First-principles data

| Crystal | Functional | Remark | Result |
|---|---|---|---|
| NbAs2(20-1) [C2/m] grown on TaN(100) [Fm-3m] | r²SCAN+rVV10 | - | separation work 2.01 J/m²; minimum atom–atom distance between film and substrate 2.56 Å; contact potential difference 1.91 eV |
| LiRhO2(10-14) [R-3m] grown on InP(110) [F-43m], fit 2 | r²SCAN+rVV10 | - | separation work 1.44 J/m²; minimum atom–atom distance between film and substrate 2.20 Å; interface dipole potential step ΔV -0.213 eV |
| Zr2Si(211) [I4/mcm] grown on TiN(100) [Fm-3m], fit 2 | r²SCAN+rVV10 | - | separation work 2.36 J/m²; minimum atom–atom distance between film and substrate 2.19 Å; contact potential difference 1.26 eV |
| Ir2P(111) [Fm-3m] grown on Mo2GaC(0001) [P63/mmc] | r²SCAN+rVV10 | - | separation work 4.47 J/m²; minimum atom–atom distance between film and substrate 2.45 Å; contact potential difference 0.424 eV |
| Re(0001) [P63/mmc] grown on Li2Se(111) [Fm-3m] | r²SCAN+rVV10 | this method failed a lab check: work of separation | separation work 0.865 J/m² |
| Fm-3m Ac(100) on R-3m NaInSe2(10-14) | r²SCAN+rVV10 | this method failed a lab check: work of separation | separation work 1.56 J/m² |
| P42/nmc HfO2(100) on Fm-3m BaF2(110) | r²SCAN+rVV10 | - | separation work 1.08 J/m²; minimum atom–atom distance between film and substrate 2.13 Å; interface dipole potential step ΔV 2.21 eV |
| InSe(0001) [R3m] grown on Ag2BaSnS4(010) [I222] | r²SCAN+rVV10 | - | separation work 0.215 J/m²; minimum atom–atom distance between film and substrate 3.51 Å; interface dipole potential step ΔV -0.145 eV |
| TiN(100) [Fm-3m] grown on LuNiSb(110) [F-43m] | r²SCAN+rVV10 | this method failed a lab check: work of separation | separation work 1.43 J/m² |
| MgGeN2(010) [Pna21] grown on Ta3N5(110) [Cmcm] | r²SCAN+rVV10 | - | separation work 1.73 J/m²; minimum atom–atom distance between film and substrate 1.88 Å; interface dipole potential step ΔV -0.303 eV |
| Hf(0001) [P63/mmc] grown on Si3Ge(112) [P-4m2] [diamond structure (110)] | r²SCAN+rVV10 | this method failed a lab check: work of separation | separation work 3.63 J/m² |
| AgAuF4(110) [I4/mcm] grown on KH(110) [Fm-3m], fit 2 | r²SCAN+rVV10 | - | separation work 1.19 J/m²; minimum atom–atom distance between film and substrate 1.63 Å; interface dipole potential step ΔV 1.12 eV |
| Ag(001) bonded to scheelite-structured HfGeO4(001) | r²SCAN+rVV10 | this method failed a lab check: a work of adhesion's change between two substrates | ideal work of separation (W_sep) 0.600 J/m²; work of adhesion (limited to the metal's work of cohesion) 0.602 J/m²; contact angle θ 122 deg |
| AlInN2(110) [Pmc21] [wurtzite (10-10)] grown on InPO4(010) [Cmcm] | r²SCAN+rVV10 | - | separation work 2.40 J/m²; minimum atom–atom distance between film and substrate 1.76 Å; interface dipole potential step ΔV -3.49 eV |
| MnAl(001) [P4/mmm] grown on BaTiO3(100) [P4mm] | r²SCAN+rVV10 | this method failed a lab check: work of separation | separation work 3.16 J/m² |
| HfO2(100) [P42/nmc] grown on ZnRh2O4(110) [Fd-3m] | r²SCAN+rVV10 | - | separation work 2.94 J/m²; minimum atom–atom distance between film and substrate 1.93 Å; interface dipole potential step ΔV -2.05 eV |
| Pnma MoO3(100) on Pnma YCuS2(101) | r²SCAN+rVV10 | - | separation work 0.412 J/m²; minimum atom–atom distance between film and substrate 1.94 Å; interface dipole potential step ΔV 0.799 eV |
| KF(100) [Fm-3m] grown on CsF(100) [Fm-3m] | r²SCAN+rVV10 | - | separation work 0.213 J/m²; minimum atom–atom distance between film and substrate 2.73 Å; interface dipole potential step ΔV 0.516 eV |
| Fm-3m Pt(100) on I4/m Ta4N5(001) | r²SCAN+rVV10 | - | separation work 3.41 J/m²; minimum atom–atom distance between film and substrate 2.14 Å; contact potential difference 3.00 eV |
| Zr(0001) [P63/mmc] grown on Hf(0001) [P63/mmc] | r²SCAN+rVV10 | - | separation work 4.14 J/m²; minimum atom–atom distance between film and substrate 3.14 Å; contact potential difference -0.204 eV |
| K2S(110) [Fm-3m] grown on Cu2ZnSnS4(100) [I-4] | r²SCAN+rVV10 | - | separation work 0.597 J/m²; minimum atom–atom distance between film and substrate 2.12 Å; interface dipole potential step ΔV -1.30 eV |
| CeO2(111) [Fm-3m] grown on GaAs(111)B [F-43m], fit 2 | r²SCAN+rVV10 | - | separation work 1.04 J/m²; minimum atom–atom distance between film and substrate 1.79 Å; interface dipole potential step ΔV -0.433 eV |
| LaN(100) [Fm-3m] grown on SrTiO3(100) [Pm-3m] | r²SCAN+rVV10 | - | separation work 3.58 J/m²; minimum atom–atom distance between film and substrate 1.97 Å; interface dipole potential step ΔV -2.20 eV |
| CaCrO4(100) [I41/amd] grown on YVO4(100) [I41/amd] | r²SCAN+rVV10 | - | separation work 1.25 J/m²; minimum atom–atom distance between film and substrate 2.31 Å; interface dipole potential step ΔV -0.459 eV |
| P21/c MoO2(10-1) on P-62m CaP(10-10) | r²SCAN+rVV10 | this method failed a lab check: work of separation | separation work 1.84 J/m² |
| Mo(110) on HfO2(−111) (baddeleyite structure) | r²SCAN+rVV10 | this method failed a lab check: a work of adhesion's change between two substrates | ideal work of separation (W_sep) 1.77 J/m²; work of adhesion (limited to the metal's work of cohesion) 1.77 J/m²; contact angle θ 118 deg |
| BaSe3(100) [P-421m] grown on Al2O3(0001) [R-3c] | r²SCAN+rVV10 | - | separation work 0.874 J/m²; minimum atom–atom distance between film and substrate 2.44 Å; interface dipole potential step ΔV 1.36 eV |
| P63/mmc Lu(0001) on Fd-3m NdPt2(111), fit 3 | r²SCAN+rVV10 | - | separation work 3.11 J/m²; minimum atom–atom distance between film and substrate 2.57 Å; contact potential difference -0.700 eV |
| I4/mmm In(110) on Pm-3m SmRh(110), fit 2 | r²SCAN+rVV10 | - | separation work 2.11 J/m²; minimum atom–atom distance between film and substrate 2.63 Å; contact potential difference 0.617 eV |
| W5Si3(101) [I4/mcm] grown on Ta(110) [Im-3m], fit 2 | r²SCAN+rVV10 | - | separation work 4.86 J/m²; minimum atom–atom distance between film and substrate 2.57 Å; contact potential difference -0.168 eV |
| NbN(10-10) [P-6m2] grown on Au(100) [Fm-3m] | r²SCAN+rVV10 | - | separation work 1.75 J/m²; minimum atom–atom distance between film and substrate 2.23 Å; contact potential difference 0.531 eV |
| Cmcm InBr(110) on C2/c ZrMo2O8(001) | r²SCAN+rVV10 | - | separation work 0.443 J/m²; minimum atom–atom distance between film and substrate 2.41 Å; interface dipole potential step ΔV 0.0743 eV |